DFT results

compound & case & theory & remark & result \\
\hline
reaction Ir(acac)3* → Ir(CH$_3$C(O)CC(CH$_3$)O)(acac)2* + H* on Ir(211) precovered with 5.5 O per nm² & 1.82 nm² cell, acac: acetylacetonate & harmonic transition-state theory on r2SCAN+rVV10//rev-vdW-DF2 & the same calculation in rev-vdW-DF2 missed its lab check on clean surfaces' barriers; the layer rearranges into a higher form than its reference, and a lower one may exist; the search may have missed a lower arrangement of the layer; any barrier to entering the layer is left out; may be too fast, as any rise to the separated fragments isn't counted & log10 of the reactive uptake coefficient at 300 °C, excluding site blocking by the layer 0.0 \\
reaction AlCl3* → AlCl2* + Cl* on Al-terminated γ-TiAl(110) precovered with 6.6 I per nm² & 1.37 nm² cell & harmonic transition-state theory on RPBE//rev-vdW-DF2 & the barrier may be far too high, as the path may not begin at the reactant's lowest pose; the surface itself rearranges; may include a further rebuilding of the surface; any barrier to entering the layer is left out; may be too fast, as any rise to the separated fragments isn't counted & log10 of the reactive uptake coefficient at 300 °C, excluding site blocking by the layer -14.3 \\
the reaction SiHCl3* → SiCl3* + H* on Co/Si-terminated CoSi(100) precovered with 1.9 (Cp) per nm² & 1.56 nm² cell & harmonic transition-state theory on RPBE//rev-vdW-DF2 & any barrier to entering the layer is left out; may be too fast, as any rise to the separated fragments isn't counted & log10 of the reactive uptake coefficient at 300 °C, excluding site blocking by the layer -12.7 \\
dissociation of adsorbed MoOF$_4$ into adsorbed MoF$_4$ and O on C$_2$H$_5$-precovered Mo(110) (3.6 C$_2$H$_5$ per nm²) & 1.12 nm² cell & harmonic transition-state theory on RPBE//rev-vdW-DF2 & may be too fast, as any rise to the separated fragments isn't counted & log10 of the reactive uptake coefficient at 300 °C, excluding site blocking by the layer 0.0 \\
reaction Rh(hfac)(CO)2* → Rh(CO)2* + hfac* on Rh(111) precovered with 7.6 O per nm² & 1.57 nm² cell, hfac: hexafluoroacetylacetonate & harmonic transition-state theory on optB88-vdW//rev-vdW-DF2 & the same calculation in rev-vdW-DF2 missed its lab check on clean surfaces' barriers; the layer has a lower arrangement that the search missed; the barrier may be too high, as the path starts above the reactants' lowest state; the layer rearranges into a higher form than its reference, and a lower one may exist; the search may have missed a lower arrangement of the layer; may be too fast, as any rise to the separated fragments isn't counted & log10 of the reactive uptake coefficient at 300 °C, excluding site blocking by the layer -11.1 \\
reaction Ru(CH3)Cp(CO)2* → Ru(CH2)Cp(CO)2* + H* on Ru(0001) precovered with 10.1 O per nm² & 1.59 nm² cell & harmonic transition-state theory on optB88-vdW//rev-vdW-DF2 & the same calculation in rev-vdW-DF2 missed its lab check on clean surfaces' barriers; any barrier to entering the layer is left out; may be too fast, as any rise to the separated fragments isn't counted & log10 of the reactive uptake coefficient at 300 °C, excluding site blocking by the layer -5.8 \\
the reaction TiF4* → TiF3* + F* on Si-terminated C54-TiSi2(111) precovered with 5.9 I per nm² & 1.36 nm² cell & harmonic transition-state theory on RPBE//rev-vdW-DF2 & the layer has a lower arrangement that the search missed; the surface itself rearranges; a lower path, on which other bonds change too, may exist; DFT didn't follow the whole path; may be too fast, as any rise to the separated fragments isn't counted & log10 of the reactive uptake coefficient at 300 °C, excluding site blocking by the layer -34.3 \\
the reaction Ni(CO)4* → Ni(CO)3* + CO* on Al/Ni-terminated NiAl(110) precovered with 10.7 H per nm² & 0.94 nm² cell & harmonic transition-state theory on r2SCAN+rVV10//rev-vdW-DF2 & the same calculation in rev-vdW-DF2 missed its lab check on clean surfaces' barriers; the saddle has no imaginary mode on a rigid slab; the layer rearranges into a higher form than its reference, and a lower one may exist; any barrier to entering the layer is left out; may be too fast, as any rise to the separated fragments isn't counted & log10 of the reactive uptake coefficient at 300 °C, excluding site blocking by the layer -0.9 \\
the reaction Nb(CH3)3Cl2* → Nb(CH3)3Cl* + Cl* on Si-terminated NbSi2(10-12) precovered with 3.3 N(CH3)2 per nm² & 1.53 nm² cell & harmonic transition-state theory on r2SCAN+rVV10//rev-vdW-DF2 & the same calculation in rev-vdW-DF2 missed its lab check on clean surfaces' barriers; the surface itself rearranges; the search may have missed a lower arrangement of the layer; may be too fast, as any rise to the separated fragments isn't counted & log10 of the reactive uptake coefficient at 300 °C, excluding site blocking by the layer -2.0 \\
reaction Ni(tmeda)Cl2* → Ni(tmeda)Cl* + Cl* on Ni/Si-terminated NiSi(111) precovered with 5.2 Cl per nm² & 1.54 nm² cell, tmeda: tetramethylethylenediamine & harmonic transition-state theory on RPBE//rev-vdW-DF2 & the layer rearranges into a higher form than its reference, and a lower one may exist; the search may have missed a lower arrangement of the layer; any barrier to entering the layer is left out; may be too fast, as any rise to the separated fragments isn't counted; may be bound too weakly, as this method favours another spin & log10 of the reactive uptake coefficient at 300 °C, excluding site blocking by the layer -15.1 \\
dissociation of adsorbed Si$_3$H$_8$ into SiH$_3$SiHSiH$_3$* and H* on Si-terminated Mo$_3$Si(110) bearing 3.7 N(CH$_3$)$_2$ per nm² & 1.35 nm² cell & harmonic transition-state theory on optB88-vdW//rev-vdW-DF2 & the same calculation in rev-vdW-DF2 missed its lab check on clean surfaces' barriers; the layer rearranges into a higher form than its reference, and a lower one may exist; the search may have missed a lower arrangement of the layer & log10 of the reactive uptake coefficient at 300 °C, excluding site blocking by the layer 0.0 \\
the reaction Co(iPr-dad)2* → Co(CH3CH(CH3)NCHCNCH(CH3)CH3)(iPr-dad)* + H* on Si-terminated CoSi2(111) precovered with 6.1 H per nm² & 1.49 nm² cell, iPr-dad: 1,4-diisopropyl-1,4-diazabutadiene & harmonic transition-state theory on optB88-vdW//rev-vdW-DF2 & the same calculation in rev-vdW-DF2 missed its lab check on clean surfaces' barriers; any barrier to entering the layer is left out; may be too fast, as any rise to the separated fragments isn't counted & log10 of the reactive uptake coefficient at 300 °C, excluding site blocking by the layer -3.6 \\
reaction HCl* → Cl* + H* on Si-terminated IrSi(011) (axes b < a < c) precovered with 5.1 OH per nm² & 1.57 nm² cell & harmonic transition-state theory on rev-vdW-DF2 & this method missed its lab check on clean surfaces' barriers; any barrier to entering the layer is left out & log10 of the reactive uptake coefficient at 300 °C, excluding site blocking by the layer -0.2 \\
reaction AlCl3* → AlCl2* + Cl* on Al-terminated RuAl(100) precovered with 11.2 CO per nm² & 1.07 nm² of surface per periodic cell & harmonic transition-state theory on rev-vdW-DF2 & this method missed its lab check on clean surfaces' barriers; the saddle has no imaginary mode on a rigid slab; the layer rearranges into a higher form than its reference, and a lower one may exist; may be too fast, as any rise to the separated fragments isn't counted & log10 of the reactive uptake coefficient at 300 °C, excluding site blocking by the layer -16.9 \\
reaction Cu(iPr-amd)* → Cu(CH3CH(CH2)NC(CH3)NCH(CH3)CH3)* + H* on Al-terminated θ-CuAl2(001) precovered with 21.9 Cu per nm² & 1.83 nm² cell, iPr-amd: N,N'-diisopropylacetamidinate & harmonic transition-state theory on RPBE//rev-vdW-DF2 & the surface itself rearranges; counts from the reactant's rearranged layer; the top may be too high, as its layer is in a higher form than the reactant's; the layer is metastable; may be too fast, as any rise to the separated fragments isn't counted & log10 of the reactive sticking coefficient at 300 °C -0.1 \\